DFT results

Compound, Symmetry, Case, Functional, Conduction-band effective mass [m_0]
Cd3ZnCl8, -, sheet, r²SCAN, 0.45
tetragonal BaO₉Sr₂Zr₃, "P4/mmm, #123", -, AM05, 0.48
InGaO3, R32, -1.5% biaxial strain in the (11-20) plane, GGA-PBE, 0.17
trigonal ordered GaSe₀.₅S₀.₅, "P3m1, #156", under uniaxial strain of +3% in the [11̄00] direction, PBE+D3(BJ), 0.15